The reaction ZnEt2 → ZnEt* + Et* (dissociative adsorption) on monolayer MoS2, with one top S in 16 missing (1.40 nm² simulation cell) was studied in r2SCAN+rVV10, where its Bader charge of reacting Mo (TS) equals 1.21 e, its Bader charge of reacting S (TS) equals -0.82 e, its Bader charge of reacting Zn (TS) equals 0.86 e and its Bader charge of reacting C (TS) equals -0.35 e.